First-principles data

* Bi$_{2}$Mg$_{2}$Ba [I4/mmm], neutral barium vacancy ($\mathrm{V_{Ba}}$), 45-atom cell, from the pure elements: r2SCAN+SOC (remark: doubtful) energy of formation 2.95 eV
* RuSrP [P4/nmm], neutral ruthenium interstitial ($\mathrm{Ru_{i}}$), 24-atom cell, from the pure elements: vdW-DF3-opt2 (remark: doubtful: it includes the strain energy of another functional's geometry) energy of formation 1.63 eV
* ordered Ag$_{3}$Ta$_{0.5}$Nb$_{0.5}$S$_{4}$ [P-4m2], neutral silver vacancy ($\mathrm{V_{Ag}}$) (site 3 of 3), 32-atom cell, from the pure elements: PET-MAD-S 1.6 (machine-learned potential) energy of formation 0.90 eV
* PtHfSr$_{2}$O$_{6}$ [C2/m], neutral platinum on the strontium site ($\mathrm{Pt_{Sr}}$), 30-atom cell, from the pure elements: SevenNet-0 (machine-learned potential) energy of formation 7.38 eV